Calculated properties

Within PBEsol, Li2PdGa [#216] is found to have a near-Fermi-level density of states (DOS, window half-width ≈ 0.2 eV) of 0.358 states/eV per atom and an avg. Fermi velocity vF of 8.609 10⁵ m/s.
NiAg3 [#123] was studied in PBE (remark: doubtful), where its near-Fermi-level density of states (DOS, window half-width ≈ 0.2 eV) equals 0.559 states/eV per atom.
A two-dimensional structure of TiSnS4 [#10] (1 ML) was studied in PBEsol, where its near-Fermi-level density of states (DOS, window half-width ≈ 0.2 eV) equals 0.145 states/eV per atom.
Within LDA (VWN), a (001) film of NiFe (about 9 Å thick ({10-10} on the underlying hexagonal axes), with Mn for the outermost Fe) is found to have a near-Fermi-level density of states (DOS, window half-width ≈ 0.2 eV) of 1.166 states/eV per atom, a spin polarization near EF of -27.65 % and a maximum local spin moment of 3.134 μ_B.
L12 Ni3Fe(111) (8.1 Å thick layer) was studied in PW91, where its near-Fermi-level density of states (DOS, window half-width ≈ 0.2 eV) equals 0.865 states/eV per atom, its spin polarization near EF equals -65.34 % and its maximum local spin moment equals 2.863 μ_B.
PtPd3Ni2Si3(010) [#38] (10.6 Å thick layer) was studied in PBEsol, where its near-Fermi-level density of states (DOS, window half-width ≈ 0.2 eV) equals 0.322 states/eV per atom.
The (001) surface of NiBi2 [C2/m] (21.8 Å film) was studied in PBE, where its near-Fermi-level density of states (DOS, window half-width ≈ 0.2 eV) equals 0.523 states/eV per atom.
Within revPBE, the (10-10) surface of TiMoN2 [P-3m1] (9.8 Å film) is found to have a near-Fermi-level density of states (DOS, window half-width ≈ 0.2 eV) of 0.470 states/eV per atom.
B2 NiAl [Pm-3m] was studied in revPBE, where its near-Fermi-level density of states (DOS, window half-width ≈ 0.2 eV) equals 0.424 states/eV per atom and its avg. Fermi velocity vF equals 7.274 10⁵ m/s.
Within LDA, the (110) surface of MnCoB4 [Pmm2] (9.4 Å film) (remark: doubtful) is found to have a near-Fermi-level density of states (DOS, window half-width ≈ 0.2 eV) of 0.403 states/eV per atom.
Within PW91, PtPdSi(100) [#119] (6.1 Å thick layer) is found to have a near-Fermi-level density of states (DOS, window half-width ≈ 0.2 eV) of 0.235 states/eV per atom.
Within vdW-DF-cx, the (001) surface of Pd3Ni [C2/c] (6.6 Å film) is found to have a near-Fermi-level density of states (DOS, window half-width ≈ 0.2 eV) of 1.819 states/eV per atom, a spin polarization near EF of -66.46 % and a maximum local spin moment of 0.990 μ_B.
FeNiB2(010) [#11] (9.0 Å thick layer) was studied in PBE (remark: doubtful), where its near-Fermi-level density of states (DOS, window half-width ≈ 0.2 eV) equals 0.546 states/eV per atom.
HfZr2N3(001) [#139] (13.8 Å thick layer) was studied in PBE, where its near-Fermi-level density of states (DOS, window half-width ≈ 0.2 eV) equals 0.332 states/eV per atom.
Within PBEsol, Pr(0001) [#194] (8.3 Å thick layer) (remark: doubtful) is found to have a near-Fermi-level density of states (DOS, window half-width ≈ 0.2 eV) of 6.225 states/eV per atom and a spin polarization near EF of 57.26 %.
A two-dimensional structure of BiTaSe4 [#8] (2-layer-thick film) was studied in LDA, where its near-Fermi-level density of states (DOS, window half-width ≈ 0.2 eV) equals 0.281 states/eV per atom.